First-principles data

| Crystal | Case | Method | Remark | Minimum Ir–Ir bond length [Å] | Maximum bond distance r_max(Ir–Ir) [Å] | Substrate–adsorbate bond distance d(Ir–C) [Å] |
|---|---|---|---|---|---|---|
| bare Ir(111) slab | surface Ir atom (bonded to 9 Ir, and to C of the adsorbate; 0.1 Å above the adsorbate-free surface's top heavy atom) beside the adsorbed product of the step Me* → CH2* + H* (earlier: Me is adsorbed alone), surface coverage 0.98 nm⁻² | r2SCAN+rVV10 | the product may have lower forms | 2.67 | 2.78 | 2.05 |